Calculated properties

Task: estimate the DFT-r2SCAN result for an O atom (bonded to 1 In and 3 Zn; 3.92 Å from the defect) at an O vacancy (charge +2; the missing O was bonded to 3 In and 1 Zn; nearest metals In at 2.2 Å, In at 2.3 Å, In at 2.6 Å, Zn at 2.7 Å and Ga at 3.1 Å) in melt-quenched amorphous InGaZnO4 (quench rate 3 K/ps) (remark: such values missed their lab check; a learned potential made the glass).
Answer: oxygen-17 quadrupolar coupling C_Q -1.99 MHz and quadrupolar asymmetry 0.39

Task: estimate the ωB97M-V//ωB97X-D3(BJ) result for the gas-phase abstraction Ru(EtCp)(dmpd) + OH → Ru(cyclo[C(CH2CH2)CHCHCHCH])(dmpd) + H2O (dmpd: 2,4-dimethylpentadienyl) (remark: this method missed its lab check on transition metals' reaction enthalpies).
Answer: ΔH_r(T = 298 K) -19.4 kJ/mol, Gibbs free energy of reaction at 100 °C and 1 bar -20.0 kJ/mol, Gibbs free energy of reaction at 200 °C and 1 bar -20.3 kJ/mol, Gibbs free energy of reaction at 300 °C and 1 bar -20.7 kJ/mol and Gibbs free energy of reaction at 400 °C and 1 bar -21.1 kJ/mol